Relaxed structures from a DFT study of Co(iPr-amd)2 adsorbed on Co/Si-terminated CoSi(100) precovered with 1.9 N(CH3)2 per nm²

They can include metastable forms and reference structures, such as a clean host or a free molecule. Learned potentials proposed many of the starting structures, and made any amorphous part.

A slab (C22Co65H52N7Si64, net moment 1.2 μB), relaxed in rev-vdW-DF2 with the first 64 atoms held:
210
Lattice="12.4992 0 0 0 12.4992 0 0 0 30" pbc="T T F"
Co 0 2.219 6
Co 6.25 2.219 6
Co 3.125 5.344 6
Co 9.374 5.344 6
Co 0 8.469 6
Co 6.25 8.469 6
Co 3.125 11.594 6
Co 9.374 11.594 6
Si 0.983 0 6.055
Si 7.232 0 6.055
Si 4.107 3.125 6.055
Si 10.357 3.125 6.055
Si 0.983 6.25 6.055
Si 7.232 6.25 6.055
Si 4.107 9.374 6.055
Si 10.357 9.374 6.055
Si 4.687 0.58 6.874
Si 10.937 0.58 6.874
Co 2.468 1.562 6.929
Co 8.718 1.562 6.929
Si 1.562 3.704 6.874
Si 7.812 3.704 6.874
Co 5.593 4.687 6.929
Co 11.842 4.687 6.929
Si 4.687 6.829 6.874
Si 10.937 6.829 6.874
Co 2.468 7.812 6.929
Co 8.718 7.812 6.929
Si 1.562 9.954 6.874
Si 7.812 9.954 6.874
Co 5.593 10.937 6.929
Co 11.842 10.937 6.929
Co 4.687 2.468 8.21
Co 10.937 2.468 8.21
Co 1.562 5.593 8.21
Co 7.812 5.593 8.21
Co 4.687 8.718 8.21
Co 10.937 8.718 8.21
Co 1.562 11.842 8.21
Co 7.812 11.842 8.21
Si 0.58 1.562 8.264
Si 6.829 1.562 8.264
Si 3.704 4.687 8.264
Si 9.954 4.687 8.264
Si 0.58 7.812 8.264
Si 6.829 7.812 8.264
Si 3.704 10.937 8.264
Si 9.954 10.937 8.264
Co 5.344 0 9.139
Co 11.594 0 9.139
Si 3.125 0.983 9.084
Si 9.374 0.983 9.084
Co 2.219 3.125 9.139
Co 8.469 3.125 9.139
Si 0 4.107 9.084
Si 6.25 4.107 9.084
Co 5.344 6.25 9.139
Co 11.594 6.25 9.139
Si 3.125 7.232 9.084
Si 9.374 7.232 9.084
Co 2.219 9.374 9.139
Co 8.469 9.374 9.139
Si 0 10.357 9.084
Si 6.25 10.357 9.084
Co 0.013 2.217 10.419
Co 6.252 2.215 10.423
Co 3.14 5.344 10.431
Co 9.391 5.339 10.423
Co 0.008 8.464 10.426
Co 6.266 8.468 10.42
Co 3.137 11.587 10.416
Co 9.382 11.597 10.426
Si 7.236 0.003 10.493
Si 4.1 3.126 10.494
Si 10.355 3.118 10.492
Si 0.991 6.238 10.493
Si 7.237 6.248 10.483
Si 4.106 9.368 10.493
Si 10.364 9.374 10.489
Si 0.979 12.49 10.489
Si 4.677 0.565 11.296
Si 10.956 0.566 11.308
Co 2.473 1.53 11.312
Si 1.567 3.694 11.31
Si 7.822 3.693 11.314
Co 5.606 4.66 11.309
Co 11.859 4.66 11.312
Si 4.707 6.812 11.298
Si 10.936 6.824 11.301
Co 2.498 7.773 11.35
Co 8.739 7.792 11.302
Si 1.583 9.928 11.305
Si 7.809 9.956 11.299
Co 5.609 10.91 11.312
Co 11.867 10.911 11.343
Co 8.733 1.548 11.355
Co 4.714 2.491 12.608
Co 10.958 2.468 12.6
Co 1.615 5.617 12.626
Co 7.858 5.614 12.59
Co 4.726 8.716 12.596
Co 10.985 8.77 12.626
Co 1.59 11.827 12.589
Co 7.857 11.895 12.628
Si 6.819 1.56 12.737
Si 0.576 7.802 12.728
Si 9.956 10.943 12.734
Si 0.583 1.52 12.831
Si 9.966 4.649 12.834
Si 6.862 7.807 12.827
Si 3.711 10.899 12.835
Si 3.735 4.671 12.883
Co 2.193 3.058 13.416
Co 5.365 6.203 13.406
Co 11.574 6.2 13.403
Si 9.477 7.206 13.449
Co 8.461 9.34 13.399
Co 5.32 12.447 13.399
Si 3.209 0.927 13.463
Co 8.391 3.106 13.529
Si 0.086 4.063 13.46
Si 6.319 4.086 13.48
Co 2.186 9.318 13.477
Si 6.348 10.325 13.464
Co 11.562 12.453 13.482
Si 9.481 0.925 13.607
Si 3.251 7.147 13.579
Si 0.113 10.297 13.612
N 8.836 1.819 15.106
N 2.576 8.019 15.065
N 11.967 11.197 15.107
H 6.964 0.831 15.299
H 0.736 6.967 15.259
H 10.094 10.219 15.3
H 10.749 2.681 15.426
H 4.441 8.982 15.403
H 1.378 12.067 15.413
C 7.732 1.307 15.927
H 6.548 6.363 15.877
H 8.157 7.097 15.941
C 1.474 7.495 15.883
C 10.867 10.686 15.93
C 9.86 2.39 16.001
C 3.56 8.643 15.965
C 0.49 11.785 15.993
H 7.987 5.34 16.108
C 7.53 6.306 16.379
H 0.969 8.328 16.404
H 0.085 0.188 16.483
H 7.263 2.134 16.49
H 9.456 3.282 16.51
H 3.48 5.157 16.527
H 3.094 9.51 16.462
H 10.408 11.513 16.501
H 8.107 0.555 16.648
H 1.863 6.788 16.64
H 11.236 9.924 16.645
H 10.155 1.65 16.771
H 3.888 7.933 16.754
H 8.408 8.882 16.815
H 0.786 11.061 16.775
H 5.982 11.496 16.779
H 4.179 3.556 16.854
H 5.197 5.014 16.95
H 4.263 11.168 17.032
H 7.714 10.48 17.134
C 4.196 4.614 17.162
C 5.158 11.597 17.501
C 7.965 9.516 17.592
H 4.977 0.174 17.655
C 7.387 6.449 17.894
H 9.388 7.296 18.227
C 6.748 8.863 18.188
H 6.869 5.548 18.257
N 6.513 7.549 18.277
H 9.284 5.535 18.417
H 8.729 9.695 18.366
C 3.845 4.755 18.646
C 8.751 6.481 18.6
H 1.097 9.567 18.6
N 5.685 9.474 18.733
H 2.828 4.343 18.779
C 5.463 10.913 18.844
H 0.988 5.728 18.877
H 2.55 10.557 18.852
Co 4.797 7.807 19.005
H 7.503 11.719 19.04
N 3.827 6.151 19.065
H 4.793 2.879 19.225
C 1.71 10.067 19.365
C 4.786 3.935 19.537
H 5.815 4.32 19.476
H 4.552 11.008 19.455
C 2.746 6.758 19.565
C 6.574 11.635 19.621
H 8.622 6.604 19.685
N 3.053 8.046 19.747
C 1.419 6.1 19.821
H 1.097 10.843 19.85
H 6.249 0.157 19.873
H 0.7 6.797 20.265
C 2.217 9.044 20.387
H 1.527 5.238 20.495
H 4.472 3.989 20.589
H 6.799 11.102 20.556
H 1.331 8.545 20.821
H 3.908 10.16 21.19
C 2.976 9.698 21.546
H 2.362 10.474 22.027
H 3.245 8.945 22.299

A slab (C22Co65H52N7Si64, net moment 1.4 μB), relaxed in rev-vdW-DF2 with the first 64 atoms held:
210
Lattice="12.4992 0 0 0 12.4992 0 0 0 30" pbc="T T F"
Co 0 2.219 6
Co 6.25 2.219 6
Co 3.125 5.344 6
Co 9.374 5.344 6
Co 0 8.469 6
Co 6.25 8.469 6
Co 3.125 11.594 6
Co 9.374 11.594 6
Si 0.983 0 6.055
Si 7.232 0 6.055
Si 4.107 3.125 6.055
Si 10.357 3.125 6.055
Si 0.983 6.25 6.055
Si 7.232 6.25 6.055
Si 4.107 9.374 6.055
Si 10.357 9.374 6.055
Si 4.687 0.58 6.874
Si 10.937 0.58 6.874
Co 2.468 1.562 6.929
Co 8.718 1.562 6.929
Si 1.562 3.704 6.874
Si 7.812 3.704 6.874
Co 5.593 4.687 6.929
Co 11.842 4.687 6.929
Si 4.687 6.829 6.874
Si 10.937 6.829 6.874
Co 2.468 7.812 6.929
Co 8.718 7.812 6.929
Si 1.562 9.954 6.874
Si 7.812 9.954 6.874
Co 5.593 10.937 6.929
Co 11.842 10.937 6.929
Co 4.687 2.468 8.21
Co 10.937 2.468 8.21
Co 1.562 5.593 8.21
Co 7.812 5.593 8.21
Co 4.687 8.718 8.21
Co 10.937 8.718 8.21
Co 1.562 11.842 8.21
Co 7.812 11.842 8.21
Si 0.58 1.562 8.264
Si 6.829 1.562 8.264
Si 3.704 4.687 8.264
Si 9.954 4.687 8.264
Si 0.58 7.812 8.264
Si 6.829 7.812 8.264
Si 3.704 10.937 8.264
Si 9.954 10.937 8.264
Co 5.344 0 9.139
Co 11.594 0 9.139
Si 3.125 0.983 9.084
Si 9.374 0.983 9.084
Co 2.219 3.125 9.139
Co 8.469 3.125 9.139
Si 0 4.107 9.084
Si 6.25 4.107 9.084
Co 5.344 6.25 9.139
Co 11.594 6.25 9.139
Si 3.125 7.232 9.084
Si 9.374 7.232 9.084
Co 2.219 9.374 9.139
Co 8.469 9.374 9.139
Si 0 10.357 9.084
Si 6.25 10.357 9.084
Co 0.023 2.213 10.442
Co 6.264 2.211 10.404
Co 3.139 5.336 10.422
Co 9.385 5.352 10.426
Co 0.004 8.477 10.437
Co 6.274 8.467 10.412
Co 3.13 11.604 10.423
Co 9.403 11.6 10.418
Si 4.111 3.116 10.49
Si 10.363 3.125 10.459
Si 7.242 6.247 10.489
Si 0.979 6.257 10.472
Si 4.112 9.376 10.49
Si 10.356 9.383 10.524
Si 0.98 12.49 10.521
Si 7.246 12.482 10.465
Si 4.688 0.572 11.278
Co 8.74 1.55 11.296
Si 1.602 3.696 11.315
Si 7.812 3.68 11.322
Co 5.598 4.648 11.293
Co 11.852 4.671 11.294
Si 4.71 6.818 11.278
Si 10.923 6.825 11.334
Co 2.487 7.783 11.289
Co 8.732 7.796 11.335
Si 1.558 9.935 11.311
Si 7.832 9.924 11.335
Co 5.606 10.91 11.285
Si 10.957 0.549 11.359
Co 2.476 1.574 11.377
Co 11.833 10.93 11.392
Co 4.749 2.48 12.612
Co 10.946 2.515 12.57
Co 1.611 5.605 12.57
Co 7.827 5.57 12.589
Co 4.788 8.745 12.599
Co 1.605 11.794 12.634
Co 7.866 11.844 12.562
Si 6.87 1.521 12.722
Co 10.949 8.717 12.657
Si 0.562 1.588 12.79
Si 3.719 4.626 12.815
Si 9.92 4.688 12.78
Si 6.897 7.75 12.815
Si 0.57 7.808 12.826
Si 3.751 10.908 12.854
Si 9.995 10.908 12.94
Si 0.101 4.053 13.381
Co 11.625 6.121 13.418
Co 5.334 6.184 13.377
Si 3.247 7.172 13.38
Co 2.258 9.274 13.382
Co 5.349 12.469 13.36
Si 3.246 0.884 13.499
Si 9.438 0.929 13.452
Co 8.448 2.998 13.517
Si 6.3 4.053 13.543
Co 8.424 9.303 13.516
Si 6.319 10.374 13.51
Si 0.084 10.298 13.647
Co 11.612 12.475 13.635
Co 2.207 3.044 13.693
Si 9.487 7.271 13.771
Co 1.358 0.73 14.704
N 7.157 3.399 15.081
N 7.049 9.852 15.123
H 6.11 1.551 15.222
H 2.233 5.383 15.229
H 11.669 6.071 15.242
H 10.897 2.651 15.256
H 0.34 8.18 15.285
H 8.06 11.687 15.342
H 8.049 5.265 15.424
H 6.04 7.996 15.416
H 10.342 4.828 15.463
N 9.69 6.874 15.499
H 2.505 9.426 15.484
N 12.436 10.162 15.518
N 11.932 12.449 15.644
N 2.579 3.417 15.65
H 4.752 5.042 15.661
H 0.107 2.67 15.786
C 10.657 5.845 15.75
H 4.456 11.994 15.752
C 6.571 2.311 15.873
C 6.211 8.949 15.938
C 7.687 4.408 16.002
C 7.605 10.914 15.974
H 9.328 0.915 16.14
C 11.575 2.439 16.094
C 2.62 4.83 16.103
C 0.467 8.904 16.107
H 5.225 9.408 16.132
H 3.966 6.526 16.218
C 12.16 11.253 16.249
N 2.348 1.193 16.274
C 4.01 5.436 16.376
C 1.97 9.003 16.368
H 7.349 1.83 16.489
C 2.763 2.441 16.546
H 5.788 2.715 16.54
H 8.789 8.45 16.539
C 11.437 1.014 16.589
H 8.521 3.984 16.591
C 8.916 7.36 16.619
H 2.392 8.008 16.564
H 8.382 10.496 16.639
H 6.824 11.379 16.602
H 2.181 11.697 16.594
H 6.902 4.742 16.708
H 7.91 6.909 16.699
H 10.939 5.813 16.818
C 4.239 12.113 16.829
H 11.314 3.107 16.933
H 0.617 4.819 16.942
H 6.692 8.749 16.907
C 2.775 0.007 17.049
C 9.989 0.763 17.008
H 4.941 0.355 17.238
C 1.633 5.12 17.237
H 11.13 8.459 17.19
H 2.209 9.65 17.228
H 12.37 7.201 17.252
C 12.207 8.282 17.285
H 4.441 11.153 17.331
H 4.389 5.28 17.397
H 9.818 12.249 17.393
H 12.09 0.981 17.474
H 1.63 6.197 17.451
H 9.441 7.142 17.566
H 9.693 1.484 17.787
C 12.088 11.082 17.75
C 3.408 2.701 17.895
H 3.863 3.685 17.953
H 11.201 10.489 18.011
H 4.198 1.965 18.083
H 0.464 10.541 18.115
H 1.879 4.608 18.176
H 0.047 8.622 18.271
H 12.028 12.017 18.302
C 2.439 12.489 18.555
H 2.675 2.611 18.709
H 1.494 0.506 18.771
H 2.342 11.444 18.888
H 3.227 0.443 19.169
